Simulation summary

formula; space group; system; functional; remark; electron affinity [eV]; experiment
ordered Hf₀.₅Zr₀.₅O₂; Pc; (010) surface, 5.3 Å film; PBE; -; 3.27; -
SnGe₂; C2/m; (001) surface, 5.4 Å film, hydrogen-capped; LDA; -; 3.53; -
rock-salt MgS; Fm-3m; (001) surface, 10.4 Å film; HSE06@PBE; -; 2.22; -
LaLuO₃ (lanthanum lutetium oxide); -; (112̄0)-oriented film, about 8 Å thick (on the ordered crystal's own axes), with Y for the outermost La; vdW-DF-cx; -; 2.11; -
α-cristobalite-like carbon dioxide; -; (100) surface, 4.0 Å film; PBE; -; 2.81; -
Bi₂Te₃ (bismuth telluride); R3̄m; nanosheet, 1 layer; PBE+D3; -; 4.45; Bi2Te3 (R-3m): electron affinity = 5.2 eV
ordered In₀.₅Ga₀.₅S₀.₅Se₀.₅; R3m; nanosheet, 2 layers; PBE0@PBE; doubtful; 3.44; -
Mg₂Ge₃O₈; C2/m; (100) surface, 9.7 Å film; PBEsol; -; 2.26; -
Si₄H; -; nanosheet, with F for the outermost H; PBEsol; -; 5.91; -
YScInN₃; I4mm; (110) surface, 7.0 Å film; LDA; -; 3.22; -
Mg₂AsI; R3m; (112̄0) surface, 6.7 Å film; HSE06@PBE; -; 3.34; -
In2AlP2As; P3m1; (11-20) surface, 6.2 Å film; PBE; -; 4.63; -